Computed values

bare (-111) surface of monoclinic ZrO2, surface O atom (bonded to 3 Zr, and to Hf of the adsorbate; 0.3 Å below the adsorbate-free surface's top heavy atom) beside the adsorbed product of the step HfCl3* → HfCl2* + Cl* (earlier: HfCl4 dissociates at its bond to Cl), areal coverage of 0.75 per square nanometer / r2SCAN+rVV10 (remark: the product may have lower forms) / shortest bond length O-Zr 2.16 Å / longest bond length O-Zr 2.70 Å / bond length O-Hf (to the adsorbate) 2.04 Å